Within r2SCAN+rVV10, RuCpEt(CO)2 adsorbed on amorphous SiO2 with 2.1 OSiMe3 and 2.1 OH per nm² (molecularly adsorbed at 0.69 per nm²) (remark: not checked against measurements; one small patch, and a learned potential made the glass; the surface is metastable, as it has a lower form) is found to have an adsorption energy (negative if bound) of -0.80 eV.
the adsorbed Si(CH3)3(OC(CF3)(CHC(CF3)(O))) species on the (0001) facet of Ru was studied in rev-vdW-DF2 (remark: this method missed its lab check), where its adsorption energy E_ads (negative = bound) equals -2.79 eV and its ΔE_f (references: CH4(g), SiH4(g), H2O(g), HF(g), H2(g)) equals 7.11 eV.
NiCp2 adsorbed on bare Cu(111) (molecularly adsorbed at 1.14 per nm²) was studied in r2SCAN+rVV10 (remark: this method missed its lab check), where its adsorption energy (negative if bound) equals -0.98 eV.
Within rev-vdW-DF2//r2SCAN+rVV10, GaMe3 adsorbed on aminated monoclinic HfO2(001), with 3.8 bridging NH2 and 3.8 bridging OH per nm² (coverage 0.95 per nm², intact) (remark: not checked against measurements; the surface is metastable, as it has a lower form) is found to have an adsorption energy (negative if bound) of -0.80 eV.
Within RPBE//rev-vdW-DF2, SiF2 adsorbed on Mo(110) precovered with 14.3 Si per nm² (1.12 nm² cell) (remark: the same calculation in rev-vdW-DF2 missed its lab check on clean surfaces) is found to have an adsorption energy E_ads (negative = bound) of -1.21 eV and an adsorption energy penalty vs. the clean surface (positive = weaker binding) of 0.71 eV.
W(NtBu)2(NMe2)2 adsorbed on Si0.5Ge0.5(100)-(2×1), with one H on each dimer atom (coverage 0.41 per nm², intact) was studied in HSE06-D3//r2SCAN+rVV10 (remark: not checked against measurements; one random arrangement of the alloy), where its adsorption energy (negative if bound) equals -0.91 eV.
the CH3NH2/TiSi2(021) adsorption system (C49 phase, Si outermost layer, axes ordered a < c < b) was studied in RPBE//rev-vdW-DF2 (remark: the same calculation in rev-vdW-DF2 missed its lab check), where its adsorption energy E_ads (negative = bound) equals -0.52 eV and its reaction energy to form it from the gases CH4, NH3 and H2 equals 0.64 eV.
Within optB88-vdW//rev-vdW-DF2, Ni(EtCp)2 adsorbed on Ni(111) (remark: the same calculation in rev-vdW-DF2 missed its lab check) is found to have an adsorption energy E_ads (negative = bound) of -2.01 eV and a formation energy referenced to solid Ni and gas-phase CH4 and H2 of 13.04 eV.
Within r2SCAN+rVV10, SiMe3(NMe2) adsorbed on TiN(111), with a full layer of NH in the places of the next N (molecularly adsorbed at 1.08 per nm²) (remark: not checked against measurements; an idealized termination) is found to have an adsorption energy (negative if bound) of -0.66 eV.
RuCp2 adsorbed on bare wurtzite ZnO(10-10) (coverage 0.75 per nm², intact) was studied in HSE06-D3//r2SCAN+rVV10 (remark: not checked against measurements), where its adsorption energy (negative if bound) equals -1.07 eV.
Within RPBE-D3//r2SCAN+rVV10, iPrOH adsorbed on a free monolayer of WSe2 (molecularly adsorbed at 0.66 per nm²) (remark: not checked against measurements) is found to have an adsorption energy (negative if bound) of -0.37 eV.
Zr(NEtMe)4 adsorbed on bare α-Al2O3(0001) (molecularly adsorbed at 0.73 per nm²) was studied in RPBE-D3//r2SCAN+rVV10 (remark: not checked against measurements), where its adsorption energy (negative if bound) equals -5.71 eV.